First-principles data

I41/amd ThSiO4(100) with a Fm-3m Ar(111) overlayer / r²SCAN+rVV10 with HSE06 band edges / valence offset (film less substrate) -3.18 eV / conduction offset (film less substrate) 0.425 eV
R-3m Cs2O(0001) on I4/mmm SrO2(001) / r²SCAN+rVV10 with HSE06 band edges / valence offset (film less substrate) 3.42 eV / conduction offset (film less substrate) 0.979 eV
P63mc BeO(11-20) with a P3121 BeF2(10-11) overlayer / r²SCAN+rVV10 with HSE06 band edges / valence offset (film less substrate) -3.05 eV / conduction offset (film less substrate) -1.58 eV
F-43m CdTe(100) with a Pnma PbCl2(100) overlayer / r²SCAN+rVV10 with HSE06 band edges / valence offset (film less substrate) -2.05 eV / conduction offset (film less substrate) 0.913 eV
F-43m CdS(110) with a Fm-3m Na2S(111) overlayer / r²SCAN+rVV10 with HSE06 band edges / valence offset (film less substrate) -0.581 eV / conduction offset (film less substrate) 0.894 eV
Fd-3m CoAl2O4(100) with a Fd-3m ZnGa2O4(100) overlayer / r²SCAN+rVV10 with HSE06 band edges / valence offset (film less substrate) -1.50 eV / conduction offset (film less substrate) -2.17 eV
Fd-3m Si(100) on C2/c Bi2Se3O10(100) / r²SCAN+rVV10 with HSE06 band edges / valence offset (film less substrate) 3.02 eV / conduction offset (film less substrate) -0.555 eV
F-43m SiGe(110) with a C2/c LaNbO4(010) overlayer / r²SCAN+rVV10 with HSE06 band edges / valence offset (film less substrate) -4.38 eV / conduction offset (film less substrate) -0.126 eV